vdW-DF2 run on BuSH adsorbed on Co(0001), with a full layer of H in fcc hollows, adsorbed as the whole molecule, 1.19 per square nanometre (remark: not checked against measurements) finished: adsorption energy (negative if bound) = -0.51 eV
scalar-relativistic r2SCAN run on isolated neutral Mn–Ru diatomic system, lowest-energy state found, with respect to the isolated atoms (remark: not checked against measurements) finished: interaction energy (1.2 Å apart) = 33.37 eV, interaction energy (1.3 Å apart) = 18.29 eV, interaction energy (1.4 Å apart) = 9.524 eV, interaction energy (1.5 Å apart) = 4.535 eV, interaction energy (1.6 Å apart) = 1.701 eV, interaction energy (1.8 Å apart) = -0.531 eV
HSE06 on r2SCAN+rVV10 geometries run on polar orthorhombic (Pca21) Hf0.5Zr0.5O2 with Nb on 12.5% of the cation sites and N on 6.25% of the anion sites, stress-free, one quasi-random Hf14Zr14Nb4O60N4 cell, lowest unconstrained path found for polarization reversal in 32 formula units (remark: not checked against measurements) finished: switching barrier = 45.9 meV per formula unit
RPBE on rescaled r2SCAN geometries run on TiSi2 (Fddd, #70), free-standing [010] NW (diameter 0.44 nm), bulk lattice parameters ordered a < b < c, periodic unit Ti3Si6 with 9 atoms, at 300 K, I ∥ wire axis (remark: not checked against measurements; partly reconstructed from the ideal cut) finished: ballistic conductance (Fermi level shifted by -0.2 eV) = 0.280 G₀, ballistic conductance (Fermi level shifted by -0.1 eV) = 0.0078 G₀, ballistic conductance (Fermi level shifted by +0.1 eV) = 0.0168 G₀, ballistic conductance (Fermi level shifted by +0.2 eV) = 0.459 G₀
CCSD(T)//ωB97X-D3(BJ) run on unimolecular decomposition of CH3F(g) to CH3(g) and F(g) (remark: not checked against measurements) finished: bond dissociation energy at 0 K = 4.67 eV
DFT-PBEsol run on cell of 16 MgO formula units in the NaCl structure with 2 Be substituting for Mg, +1% equibiaxial strain in the (001) film plane, single quasirandom cell in space group P1, a ≤ b in the pseudocubic frame (remark: not checked against measurements; includes local shifts around the defects) finished: mean polar displacement of Mg along a = 0.030 Å, mean polar displacement of Mg along b = 0.015 Å, mean polar displacement of Mg along c = 0.024 Å, ionic polarization from formal charges = 19.6 μC/cm²
B3LYP-D4/C-PCM run on the third transition state in the aqueous cleavage of the Si-O bond of Si(CH3)(OH)2-OH (a cluster model of a low-k organosilicate) by HF2⁻, 3 further explicit waters, etchant at 1 mol/L, associative path; at this point: Si-O breaks finished: Si-O distance (bond to the leaving group) = 2.260 Å, magnitude of the imaginary frequency = 117 cm-1
ωB97M-V//ωB97X-D3(BJ) run on gaseous CHF3, name: trifluoromethane (remark: unsure, as CCSD(T) disagrees) finished: vertical ionization energy = 14.55 eV
r2SCAN + T-matrix and Boltzmann transport run on beta-Ga2O3 (C2/m, #12), iron at the gallium position, octahedral Ga site, charge +2, 3 unpaired electrons, no free-carrier scattering, 1e20 defects/cm³, averaged over directions (remark: this method missed its lab check on dopants that give free carriers; leaves out scattering by the defect's spin or reorientation; the change in the bonds probably reaches beyond the atoms calculated) finished: lattice thermal conductivity at 300 K (with only the defect's mass change) = 18.7 W/(m K)
DFT-r2SCAN run on oxygen interstitial (O_i) in amorphous In-Zn oxide with In:Zn = 1:3, at a site where it rests at charge 0 as a peroxide ion, with O bonded to Zn at 1.94 Å, Zn at 2.08 Å, Zn at 2.15 Å, and O bonded to Zn at 1.99 Å, Zn at 2.14 Å, Zn at 2.29 Å (remark: a learned potential made the glass; not checked against measurements, and a related check on crystals missed; a single hole may be bound too weakly; one site in one model; includes a lasting rearrangement of the glass; a lower form of another sort isn't counted) finished: transition level below conduction band (0/-1) = 0.07 eV, transition level below conduction band (-1/-2) = 0.69 eV, transition level above valence band (0/-1) = 0.88 eV, transition level above valence band (-1/-2) = 0.26 eV
ωB97M-V/SMD//B3LYP-D4 run on Hf–O bond cleavage by HCl in the hafnium silicate cluster model Hf(OH)3-OSi(OH)3 in aqueous solution, microsolvated by 3 additional H2O, c(preassociated etchant) = 1 mol/L, entering ligand first adds to the metal center (remark: this method missed its lab check; rough, as its top isn't a saddle; the metal has fewer neighbors than in many solids, so may react far more easily than its film; the metal may hold too few waters; ωB97M-V's barriers on metals are below measured ones; forms with a further bridge, which can be much lower, were left out) finished: gas-phase electronic part of the Gibbs energy barrier at 25 °C = -5.4 kJ/mol, continuum solvation part of the Gibbs energy barrier at 25 °C = 75.4 kJ/mol, zero-point part of the Gibbs energy barrier at 25 °C = 0.8 kJ/mol, thermal enthalpy part of the Gibbs energy barrier at 25 °C = -5.4 kJ/mol, entropic (-TΔS) part of the Gibbs energy barrier at 25 °C = 9.8 kJ/mol
rev-vdW-DF2 run on the reaction BH2Cl* → BHCl* + H* on Ni(111) (remark: not checked against measurements) finished: reaction energy (each species adsorbed separately) = -0.27 eV
HISS run on monoclinic HfO2, strontium at the hafnium position, net magnetization 1 μB (q = -1), 0 μB (q = -2) (remark: one charge is never the lowest (negative U); such values missed their lab check) finished: relaxation energy (charge -1, from the geometry of charge -2) = 1.44 eV, Huang Rhys factor (charge -1, from the geometry of charge -2) = 42, effective phonon energy (charge -1, along the -1/-2 configuration coordinate) = 30 meV, relaxation energy (charge -2, from the geometry of charge -1) = 1.76 eV, Huang Rhys factor (charge -2, from the geometry of charge -1) = 52, effective phonon energy (charge -2, along the -1/-2 configuration coordinate) = 30 meV
rev-vdW-DF2 run on adsorbed Si2H6 on the distorted bare c-TaN(100) surface, adsorbed as the whole molecule, 0.65 per square nanometre (remark: the same calculation in r2SCAN+rVV10 missed its lab check; distant slab atoms move, so it may depend on the cell's size; the thin slab distorts; the surface is metastable, as it has a lower form; at best metastable, as a reacted form is lower in r2SCAN+rVV10) finished: adsorption energy (negative if bound) = -1.29 eV
DFT-PBEsol run on otherwise hydrogen-saturated 2×1 silicon (001) surface, band of the rock of SiH2 bonded to Cl and Ge (one mode per cell) at the reacting site after the step SiH2Cl2(g) → SiH2Cl* + Cl* (at neighbouring atoms of two dimers in one row (bare Ge and bare Ge)), cell area 2.4 nm² (remark: not checked against measurements; the product may have lower forms) finished: infrared intensity (per cell, field normal to the surface) = 1.8 km/mol
DFT-r2SCAN run on Ta at the Σ5 CSL twist boundary on the (001) plane of fcc Rh, substitutional at Rh site, 1.38 solute atoms/nm² finished: shortest Ta-Rh distance = 2.63 Å, Bader charge of the Ta solute = 1.63 e, expansion normal to the boundary, relative to the clean one = 0.02 Å
r2SCAN on r2SCAN+rVV10 geometries run on bond-switching model of amorphous SiO2 at normal density, reaction Si-O + NH3 → Si-NH2 + H-O of one molecule with one Si-O bond, one site chosen for a low-lying TS, d(Si–O) = 1.63 Å, ∠Si–O–Si = 131°, 4 O on the attacked Si, 2 Si on the leaving O (remark: not checked against measurements; the glass is a bond-switching model) finished: energy of the molecule beside the bond before it reacts (relative to the free gas and the empty glass) = -0.33 eV
ωB97X-D3(BJ) run on gaseous FeCpH(CO)⁺, quartet, rearranged, cation of: carbonyl(cyclopentadienyl)hydridoiron finished: Hirshfeld charge on the Fe atom = 0.35 e, Hirshfeld spin population on the Fe atom = 2.94
DFT-r2SCAN run on near-interface Ga dangling bond backed by three N, Si3N4 on the polar faces of GaN, interface 1 (Si3N4 on Ga-polar GaN(0001)), 0.6 Å into the GaN (remark: one site in one model; one charge is only metastable; the same calculation in HSE06 failed its lab check on Si and SiC) finished: transition level above valence band of GaN (0/-1) = 2.49 eV
transition-state theory on HSE06-D3(BJ)//r2SCAN+rVV10 (no better than guessing on published processes) run on H/Si(100)-(2×1) (1 H per dimer atom) vs a-SiO2 (OH density 4.1 nm⁻²), initial uptake of PH3 with no inhibitor, 10 Pa precursor partial pressure (remark: r2SCAN+rVV10 missed its lab check on sticking probabilities; first steps on ideal surfaces, not a film's selectivity; one patch of a glass that a learned potential made; the limits are for a further step that takes 1 s or no time; the slab has a lower form; this approach missed its lab check on selectivity) finished: lower limit of log10 of the uptake rate on H-terminated Si over that on SiO2 (400 °C) = 4.0, lower limit of log10 of the uptake rate on H-terminated Si over that on SiO2 (500 °C) = 2.0, lower limit of log10 of the uptake rate on H-terminated Si over that on SiO2 (600 °C) = 0.3, upper limit of log10 of the uptake rate on H-terminated Si over that on SiO2 (400 °C) = 8.0, upper limit of log10 of the uptake rate on H-terminated Si over that on SiO2 (500 °C) = 8.8, upper limit of log10 of the uptake rate on H-terminated Si over that on SiO2 (600 °C) = 7.9
r2SCAN+rVV10 run on H-terminated 4H-SiC(11-20) (apart from the reaction site), band of the Si-H stretch of SiH bonded to three C (the lower in wavenumber of 2 such; one mode per cell) at the reacting site before the step SiH4(g) → SiH3* + H* (at two bonded surface atoms (bare Si and bare C)), cell area 1.1 nm² (remark: not checked against measurements) finished: infrared intensity (per cell, field normal to the surface) = 29 km/mol
r2SCAN+SOC run on ScRuGe (P-62m), r2SCAN structure finished: product ρλ of resistivity and mean free path (constant mean free path, along a) = 494 ×10⁻¹⁶ Ω m², product ρλ of resistivity and mean free path (constant mean free path, along c) = 9.51 ×10⁻¹⁶ Ω m², product ρλ of resistivity and mean free path (constant mean free path, from the conductivity's mean over directions) = 27.5 ×10⁻¹⁶ Ω m²
a collision-limit estimate on ωB97M-V//PBE0-D3(BJ) with Lindemann falloff run on gas-phase reaction cyclo[C(C(CH3)2)CHCHC(CH2)CHCH] → cyclo[C(C(CH2)(CH3))CHCHC(CH2)CHCH] + H (remark: not checked against measurements) finished: log10 of an upper bound on the rate constant in s⁻¹ (300 °C, in 100 Pa of N2) = -8.2
r2SCAN+rVV10 run on polar orthorhombic (Pca21) HfO2 with Si on 6.25% of the cation sites, (001) film at 0% biaxial strain, one quasi-random Hf30Si2O64 cell, single domain, axis 1 the long one and 3 along the polarization as counted from fluorite finished: clamped-ion piezoelectric constant e33 = 0.52 C/m², internal-strain part of the piezoelectric constant e33 = -2.44 C/m², clamped-ion elastic constant C33 = 468 GPa